According to r2SCAN, the fcc Cu(111) / fcc Rh(111) interface (min. energy of 3 small samples, bottom → top, 13:12 in-plane cells, strain ε_max = 1.1%, twist θ = 16° between close-packed rows, ~25 at.% randomly swapped between the two interface planes) (remark: the mixing is imposed, and needn't be stable) has a d_min(Cu–Rh) across the lower Cu/upper Rh interface of 2.46 Å.
At the r2SCAN level, Cu at the Σ7 (321)[-111] symmetric tilt grain boundary in fcc Rh (substituting for Rh, 3.7 solute atoms per nm²) shows a minimum Cu-Rh distance of 2.42 Å, a Bader charge on the copper solute of 0.17 e and a normal expansion relative to the clean grain boundary of -0.11 Å.